| compound | system | functional | remark | vertical defect level above the valence band edge of amorphous InGaZnO₄, charge state +1 to 0 [eV] | structural relaxation energy after vertical charging, q = +1 to q = 0 [eV] | ΔQ (+1/0) [amu^½ Å] |
|---|---|---|---|---|---|---|
| iron substituting for gallium near the interface of amorphous Al₂O₃ on amorphous InGaZnO₄ | 0.4 Å from interface 2 in a-InGaZnO₄, coordinated by 5 O | HSE06 | one site in one model; includes rebonding | 2.60 | 1.47 | 13.3 |